DFT results

Formula, Space group, Functional, Remark, Result
MgZnSe2, R3m, MACE-MPA-0 (machine-learned potential), -, elastic constant C44 17.65 GPa
GeSi3C3Sn, P3m1, PET-OMAD-S (machine-learned potential), -, elastic constant C44 64.60 GPa
MnFeCo, P3m1, MEAM (force field), -, elastic constant C44 45.10 GPa; Poisson's ratio (Hill average) 0.356; longitudinal speed of sound in a polycrystal 5.567 km/s; transverse speed of sound in a polycrystal 2.630 km/s; elastic Debye temperature 388.5 K
Ga2TeSe, P-6m2, PBE+D3(BJ), -, elastic constant C44 9.35 GPa
TaSiC2, P3m1, SevenNet-l3i5 (machine-learned potential), -, elastic constant C44 49.03 GPa; Poisson's ratio (Hill average) 0.346; longitudinal speed of sound in a polycrystal 6.067 km/s; transverse speed of sound in a polycrystal 2.946 km/s; elastic Debye temperature 425.2 K
CsTlClBr, P4mm, PET-OMAD-S (machine-learned potential), -, elastic constant C44 1.24 GPa
Y4SbAsS3, P-6m2, PBEsol, "doubtful: differences from other cells or methods may come from unequal k-meshes, smearings or other settings", elastic constant C44 37.35 GPa; Poisson's ratio (Hill average) 0.288; longitudinal speed of sound in a polycrystal 4.841 km/s; transverse speed of sound in a polycrystal 2.644 km/s; elastic Debye temperature 299.2 K
PdNiBiSb, P3m1, PET-OMat-S (machine-learned potential), -, elastic constant C44 39.09 GPa; Poisson's ratio (Hill average) 0.362; longitudinal speed of sound in a polycrystal 3.547 km/s; transverse speed of sound in a polycrystal 1.652 km/s; elastic Debye temperature 202.8 K
Si3Ge, P-4m2, PET-OMat-S (machine-learned potential), -, elastic constant C44 69.11 GPa
Mn3InC, Pm-3m, PBEsol, -, elastic constant C44 108.1 GPa; largest spin moment on one atom 1.474 μB; Poisson's ratio (Hill average) 0.259; longitudinal speed of sound in a polycrystal 6.678 km/s; transverse speed of sound in a polycrystal 3.807 km/s; elastic Debye temperature 558.0 K
CdHfO3, R32, MACE-MPA-0 (machine-learned potential), -, elastic constant C44 33.82 GPa; Poisson's ratio (Hill average) 0.372; longitudinal speed of sound in a polycrystal 4.608 km/s; transverse speed of sound in a polycrystal 2.080 km/s; elastic Debye temperature 293.1 K
In5P3As2, R3m, PET-MAD-S 1.6+D3(BJ) (machine-learned potential), -, elastic constant C44 23.81 GPa
ScAl3O6, R3, SevenNet-l3i5 (machine-learned potential), -, elastic constant C44 107.3 GPa; highest zone-centre vibration of the computed cell 699.5 cm⁻¹; Poisson's ratio (Hill average) 0.274; longitudinal speed of sound in a polycrystal 9.578 km/s; transverse speed of sound in a polycrystal 5.346 km/s; elastic Debye temperature 837.8 K
SrCaF4, P4/mmm, PBE+D3(BJ), -, elastic constant C44 26.36 GPa
CaHfNP, R3m, PET-OMat-S (machine-learned potential), -, elastic constant C44 82.62 GPa; Poisson's ratio (Hill average) 0.251; longitudinal speed of sound in a polycrystal 5.547 km/s; transverse speed of sound in a polycrystal 3.200 km/s; elastic Debye temperature 414.1 K
K2AlF5, P4/mmm, PBE, -, elastic constant C44 15.60 GPa; Poisson's ratio (Hill average) 0.267; longitudinal speed of sound in a polycrystal 4.773 km/s; transverse speed of sound in a polycrystal 2.689 km/s; elastic Debye temperature 348.6 K
LiMgCo12P8, P-6m2, PET-OMat-S (machine-learned potential), -, elastic constant C44 95.27 GPa; highest zone-centre vibration of the computed cell 458.7 cm⁻¹; energy of mixing from MgCo6P4 and LiCo6P4 in the P-6m2 structure -1.489 meV/atom; Poisson's ratio (Hill average) 0.284; longitudinal speed of sound in a polycrystal 7.023 km/s; transverse speed of sound in a polycrystal 3.858 km/s
MgZnSn2O6, R3, MACE-MPA-0 (machine-learned potential), -, elastic constant C44 43.07 GPa; highest zone-centre vibration of the computed cell 595.8 cm⁻¹; Poisson's ratio (Hill average) 0.326; longitudinal speed of sound in a polycrystal 6.131 km/s; transverse speed of sound in a polycrystal 3.113 km/s; elastic Debye temperature 456.4 K
Zr3C2, R-3c, SevenNet-l3i5 (machine-learned potential), -, elastic constant C44 77.98 GPa; Poisson's ratio (Hill average) 0.325; longitudinal speed of sound in a polycrystal 6.703 km/s; transverse speed of sound in a polycrystal 3.412 km/s; elastic Debye temperature 454.3 K
Rb2PbSnCl6, P4/m, PET-OMat-S (machine-learned potential), -, elastic constant C44 6.59 GPa; highest zone-centre vibration of the computed cell 221.8 cm⁻¹
CoNiAl, P3m1, EAM (force field), -, elastic constant C44 65.02 GPa; Poisson's ratio (Hill average) 0.334; longitudinal speed of sound in a polycrystal 6.393 km/s; transverse speed of sound in a polycrystal 3.189 km/s; elastic Debye temperature 468.9 K
Ti4CS, I-4m2, PET-OMat-S (machine-learned potential), -, elastic constant C44 31.62 GPa; Poisson's ratio (Hill average) 0.334; longitudinal speed of sound in a polycrystal 6.589 km/s; transverse speed of sound in a polycrystal 3.290 km/s; elastic Debye temperature 441.9 K
Ta2Ga3, P4/m, PET-MAD-S 1.6 (machine-learned potential), -, elastic constant C44 74.78 GPa
CaBeZnGe2, P4/nmm, PET-MAD-S 1.6 (machine-learned potential), -, elastic constant C44 42.91 GPa
NiAl7, P-6m2, EAM (force field), doubtful: it relaxed to a cell whose proportions differ from the given one's by over 8%, elastic constant C44 21.21 GPa; Poisson's ratio (Hill average) 0.340
InGaAl2O6, R3, MACE-MPA-0 (machine-learned potential), -, elastic constant C44 89.43 GPa
Cs4SnGeI12, R-3m, PET-OMAD-S (machine-learned potential), -, elastic constant C44 4.70 GPa; highest zone-centre vibration of the computed cell 175.0 cm⁻¹; Poisson's ratio (Hill average) 0.312; longitudinal speed of sound in a polycrystal 1.932 km/s; transverse speed of sound in a polycrystal 1.010 km/s; elastic Debye temperature 97.34 K
Ni2Al5, R-3m, EAM (force field), -, elastic constant C44 51.78 GPa; Poisson's ratio (Hill average) 0.314; longitudinal speed of sound in a polycrystal 6.494 km/s; transverse speed of sound in a polycrystal 3.380 km/s; elastic Debye temperature 469.0 K
CoAg, P-6m2, PET-OMat-S (machine-learned potential), -, elastic constant C44 32.19 GPa
CdSnSb2, P3m1, PET-OMat-S (machine-learned potential), -, elastic constant C44 11.35 GPa
ScSnGeSbTe5, P3m1, rVV10, -, elastic constant C44 29.04 GPa; highest zone-centre vibration of the computed cell 211.8 cm⁻¹; energy of mixing from ScGe2SbTe5 and ScSn2SbTe5 in the P3m1 structure 2.671 meV/atom; Poisson's ratio (Hill average) 0.255
ZnSiN2, R3m, MACE-MPA-0 (machine-learned potential), -, elastic constant C44 68.50 GPa